{"formula": "bulk crystalline CdF₂", "sg": "Fm-3m", "case": "etch reaction CdF2(s) + 2 CH3OH(g) → Cd(OCH3)2(g) + 2 HF(g)", "xc": "ωB97M-V//r2SCAN+rVV10", "remark": "only r2SCAN+rVV10 has a lab check's verdict", "overall reaction energy per atom removed [eV]": 4.11}
{"formula": "alpha-AlF₃ (01-12) slab with one surplus AlF₃ formula unit on the surface", "case": "reaction Al* + 3 F* + 3 Hdmae(g) → Al(dmae)3(g) + 3 HF(g) (dmae = 2-dimethylaminoethoxide) at the added Al atom (originally bonded to 5 F), 1.92 nm² supercell", "xc": "HSE06-D3(BJ)//r2SCAN+rVV10", "remark": "r2SCAN+rVV10 missed its lab check on which materials etch", "overall reaction energy per atom removed [eV]": 2.99}
{"formula": "fluorinated monoclinic ZrO2(-111), with 18.0 F per nm²", "case": "reaction Zr* + 4 F* + 2 Hhfac(g) → Zr vacancy + ZrF2(hfac)2(g) + 2 HF(g) at a top Zr atom (originally bonded to 6 F; already out on the surface, 6.4 Å from its lattice site), in a rebuilt form of the surface, 1.33 nm² cell", "xc": "HSE06-D3(BJ)//r2SCAN+rVV10", "remark": "r2SCAN+rVV10 missed its lab check on which materials etch; the last uptake includes an O atom's return to its site; the surface has many rebuilt forms, and lower ones may exist; the surface is metastable, as it has a lower form", "overall reaction energy per atom removed [eV]": 2.11}
{"formula": "(-111) HfF₄", "case": "reaction Hf* + 4 F* + 3 Zn(C2H5)2(g) → Hf vacancy + HfF(C2H5)3(g) + 3 ZnF(C2H5)(g) at a top Hf atom (originally bonded to 6 F), 1.78 nm² supercell", "xc": "HSE06-D3(BJ)//r2SCAN+rVV10", "remark": "r2SCAN+rVV10 missed its lab check on which materials etch", "overall reaction energy per atom removed [eV]": 6.28}
{"formula": "bulk crystalline MgF₂", "sg": "P42/mnm", "case": "etch reaction MgF2(s) + 2 CF3COOH(g) → Mg(CF3COO)2(g) + 2 HF(g)", "xc": "rev-vdW-DF2//r2SCAN+rVV10", "remark": "only r2SCAN+rVV10 has a lab check's verdict", "overall reaction energy per atom removed [eV]": 3.04}
{"formula": "bulk SnF4", "sg": "I4/mmm", "case": "etch reaction SnF4(s) + 2 Hacnac(g) → SnF2(acnac)2(g) + 2 HF(g) (acnac = 4-iminopent-2-en-2-olate)", "xc": "rev-vdW-DF2//r2SCAN+rVV10", "remark": "only r2SCAN+rVV10 has a lab check's verdict", "overall reaction energy per atom removed [eV]": 0.61}
{"formula": "fluorinated (110) surface of rutile SnO₂ bearing 9.3 F atoms per nm²", "case": "reaction Sn* + 4 F* + 2 Zn(C2H5)2(g) → Sn vacancy + SnF2(C2H5)2(g) + 2 ZnF(C2H5)(g) at a top Sn atom (originally bonded to 5 O and 1 F), 1.29 nm² supercell", "xc": "rev-vdW-DF2//r2SCAN+rVV10", "remark": "r2SCAN+rVV10 missed its lab check on which materials etch; sensitive to the slab's thickness", "overall reaction energy per atom removed [eV]": 3.05}
{"formula": "β-ZrF₄(100) + 1 ZrF₄ unit", "case": "reaction Zr* + 4 F* + 2 N2H4(g) → ZrF4(N2H4)2(g) at the added Zr atom (originally bonded to 6 F), 1.54 nm² supercell", "xc": "ωB97M-V//r2SCAN+rVV10", "remark": "not checked against measurements", "overall reaction energy per atom removed [eV]": -0.14}
{"formula": "bare (0001) surface of α-Al₂O₃", "case": "reaction Al* + 3 HCl(g) + 2 NMe3(g) → Al vacancy holding 3 H + AlCl3(NMe3)2(g) at a top Al atom (originally bonded to 3 O), 1.37 nm² supercell", "xc": "ωB97M-V//r2SCAN+rVV10", "remark": "not checked against measurements", "overall reaction energy per atom removed [eV]": -4.01}
{"formula": "(10-14) MnCl₂", "case": "reaction Mn* + 2 Cl* + PF3(g) → Mn vacancy + MnCl2(PF3)(g) at a top Mn atom (originally bonded to 5 Cl), 1.58 nm² supercell", "xc": "r2SCAN+rVV10", "remark": "not checked against measurements", "overall reaction energy per atom removed [eV]": 2.45}
{"formula": "(111) BaF₂", "case": "reaction Ba* + 2 F* + 2 HCl(g) → Ba vacancy + BaCl2(g) + 2 HF(g) at a top Ba atom (originally bonded to 7 F), 1.48 nm² supercell", "xc": "HSE06-D3(BJ)//r2SCAN+rVV10", "remark": "r2SCAN+rVV10 missed its lab check on which materials etch", "overall reaction energy per atom removed [eV]": 5.26}
{"formula": "six-coordinated surface site of GaF₃(01-12)", "case": "reaction Ga* + 3 F* + TMEDA(g) → Ga vacancy + GaF3(TMEDA)(g) (TMEDA = tetramethylethylenediamine) at a top Ga atom (originally bonded to 6 F), 2.01 nm² supercell", "xc": "HSE06-D3(BJ)//r2SCAN+rVV10", "remark": "not checked against measurements", "overall reaction energy per atom removed [eV]": 2.01}
{"formula": "fluorinated bixbyite Y₂O₃(111) with 3.1 F/nm²", "case": "reaction Y* + 3 F* + 2 HNMe2(g) → Y vacancy + YF(NMe2)2(g) + 2 HF(g) at a top Y atom (originally bonded to 3 O and 3 F), 1.94 nm² supercell", "xc": "rev-vdW-DF2//r2SCAN+rVV10", "remark": "r2SCAN+rVV10 missed its lab check on which materials etch", "overall reaction energy per atom removed [eV]": 10.62}